Computed values

GGA-PBE gives Ba4AlFeNb2O12 (Amm2, No. 38) (+4.5% uniaxial strain along [010], other dimensions held) (remark: doubtful) a longest Ba bond length in the first coordination shell of 3.085 Å.

GGA-PBE predicts that BaSrTi2O6 (Pm) (at 4 GPa) has a longest Ba bond length in the first coordination shell of 2.939 Å and a relative volume variation of -3.292 %.

GGA-PBEsol predicts that Ba3Ti2SnO9 (Cmmm, No. 65) (+0.75% biaxial strain in the (010) plane) has a longest Ba bond length in the first coordination shell of 2.886 Å and a (010) out-of-plane strain of -0.442 %.

GGA-PBEsol gives BaSrHfTiO6 (Pmmm) (-2% biaxial strain in the (100) plane) a longest Ba bond length in the first coordination shell of 2.861 Å and a (100) out-of-plane strain of 1.147 %.